RPBE gives a single Hf adatom on Fe(100) (remark: the same calculation in r2SCAN+rVV10 missed its lab check on metal adatoms) an E_ads (vs. isolated atom, negative = bound) of -5.475 eV.

PBEsol predicts that a single Ti adatom on Al(100) (remark: the same calculation in r2SCAN+rVV10 missed its lab check on metal adatoms; functionals disagree on its spin) has an E_ads (vs. isolated atom, negative = bound) of -4.397 eV.

PBEsol predicts that a single titanium atom on the (211) face of molybdenum (remark: the same calculation in r2SCAN+rVV10 missed its lab check on metal adatoms) has an E_ads (vs. isolated atom, negative = bound) of -6.117 eV.

r²SCAN+rVV10 gives a single niobium atom on the (111) face of iridium (remark: this method missed its lab check on metal adatoms) an E_ads (vs. isolated atom, negative = bound) of -7.089 eV.

RPBE predicts that a single oxygen atom on the (100) face of gold (remark: not checked against measurements) has an E_ads (vs. isolated atom, negative = bound) of -2.565 eV.

RPBE gives a single Zn adatom on W(211) (remark: the same calculation in r2SCAN+rVV10 missed its lab check on metal adatoms) an E_ads (vs. isolated atom, negative = bound) of -1.512 eV.

PBEsol predicts that a single sodium atom on the (0001) face of zinc (remark: the same calculation in r2SCAN+rVV10 missed its lab check on metal adatoms) has an E_ads (vs. isolated atom, negative = bound) of -1.127 eV.

PBEsol predicts that one B atom adsorbed on a monolayer of h-BN (remark: not checked against measurements) has an E_ads (vs. isolated atom, negative = bound) of -0.947 eV.

r²SCAN+rVV10 gives a single Al adatom on diamond(111), with one H on each top C atom (remark: this method missed its lab check on metal adatoms) an E_ads (vs. isolated atom, negative = bound) of -0.286 eV.

HSE06+D3(BJ)//r²SCAN+rVV10 predicts that a single Mg atom adsorbed on Si(111) with a monolayer of F (one atop each top-layer Si atom) (remark: the same calculation in r2SCAN+rVV10 missed its lab check on metal adatoms; the program warned about an electronic state; an idealized termination) has an E_ads (vs. isolated atom, negative = bound) of -0.726 eV.

r²SCAN+rVV10 gives a single zinc atom on the (0001) face of titanium (remark: this method missed its lab check on metal adatoms) an E_ads (vs. isolated atom, negative = bound) of -1.707 eV.

rev-vdW-DF2 gives an adsorbed Re monomer on the clean (001) surface of beta-Mo2N (remark: the same calculation in r2SCAN+rVV10 missed its lab check on metal adatoms; the adatom is metastable, as it's lower once it enters or rearranges the surface; functionals disagree on its spin) an E_ads (vs. isolated atom, negative = bound) of -5.447 eV.

RPBE predicts that a single Nb adatom on Ag(111) (remark: the same calculation in r2SCAN+rVV10 missed its lab check on metal adatoms) has an E_ads (vs. isolated atom, negative = bound) of -2.148 eV.

r²SCAN+rVV10 gives a single W adatom on Ru(0001) with Ti in a quarter of its top layer (remark: this method missed its lab check on metal adatoms; the added element's arrangement is assumed) an E_ads (vs. isolated atom, negative = bound) of -7.382 eV.

r²SCAN+rVV10 gives a single Pb adatom on a WS2 monolayer (remark: this method missed its lab check on metal adatoms) an E_ads (vs. isolated atom, negative = bound) of -0.947 eV.

PBEsol gives one adsorbed Al atom on the bare (100) surface of MgO (remark: the same calculation in r2SCAN+rVV10 missed its lab check on metal adatoms) an E_ads (vs. isolated atom, negative = bound) of -1.405 eV.

HSE06+D3(BJ)//r²SCAN+rVV10 gives a single V atom on bare low-quartz SiO2(0001) whose surface is closed by siloxane bridges (remark: the same calculation in r2SCAN+rVV10 missed its lab check on metal adatoms; D3's coefficients switch near this geometry) an E_ads (vs. isolated atom, negative = bound) of -0.380 eV.

PBEsol predicts that atomic Si on a single PtS2 sheet (1T polytype, isolated adatom) (remark: not checked against measurements) has an E_ads (vs. isolated atom, negative = bound) of -2.607 eV.

r²SCAN+rVV10 predicts that Pd/NiSi(010) (single adatom, clean surface, Pnma setting with b shortest) (remark: this method missed its lab check on metal adatoms; the thin slab distorts; the surface is metastable, as it has a lower form) has an E_ads (vs. isolated atom, negative = bound) of -5.341 eV.

rev-vdW-DF2 predicts that a single C adatom on bare InP(110) (remark: not checked against measurements; the adatom is only metastable, as it can enter the surface; the adatom is metastable, as it's lower once it enters or rearranges the surface) has an E_ads (vs. isolated atom, negative = bound) of -4.330 eV.

RPBE predicts that H/WC(0001) (W-terminated, clean), single adatom (remark: not checked against measurements) has an E_ads (vs. isolated atom, negative = bound) of -3.178 eV.

r²SCAN+rVV10 gives a single W adatom on Ta(110) with Cu in a quarter of its top layer (remark: this method missed its lab check on metal adatoms; the added element's arrangement is assumed) an E_ads (vs. isolated atom, negative = bound) of -6.260 eV.

r²SCAN+rVV10 gives a single Sn adatom on Ni(111) (remark: this method missed its lab check on metal adatoms) an E_ads (vs. isolated atom, negative = bound) of -4.461 eV.

HSE06+D3(BJ)//r²SCAN+rVV10 gives one adsorbed Au atom on the bare (110) surface of InAs (remark: the same calculation in r2SCAN+rVV10 missed its lab check on metal adatoms; the adatom is metastable, as it's lower once it enters or rearranges the surface; the program warned about an electronic state) an E_ads (vs. isolated atom, negative = bound) of -2.265 eV.